{"formula": "ZrHfSn₂O₆", "sg": "P4/mmm, no. 123", "xc": "PBEsol", "density ρ [g cm⁻³]": 7.200, "mean nearest-neighbor separation [angstrom]": 2.220, "a-axis lattice constant [angstrom]": 4.112, "c-axis lattice parameter [angstrom]": 8.227, "⟨d_NN⟩ (Sn site, 12-fold coordination) [angstrom]": 2.908}
{"formula": "ZrTiC₂", "sg": "P6₃mc, no. 186", "xc": "PBEsol", "density ρ [g cm⁻³]": 5.265, "mean nearest-neighbor separation [angstrom]": 2.055, "a-axis lattice constant [angstrom]": 3.667, "c-axis lattice parameter [angstrom]": 8.836, "⟨d_NN⟩ (Zr site, 4-fold coordination) [angstrom]": 2.208}